{"formula": "monoclinic ordered Cd₀.₇₅Zn₀.₂₅S₀.₇₅Se₀.₂₅", "sg": "#6", "case": "ε_[010] = +2.25%, uniaxial", "xc": "GLLB-SC", "directional harmonic mean hole mass ⟨1/m_h*⟩⁻¹ [m₀]": 0.498}